ordered ZnSe0.8Te0.2 (I4/mmm, #139) was studied in WC, where its density of states within about 0.2 eV of the Fermi level equals 0.366 states/eV per atom.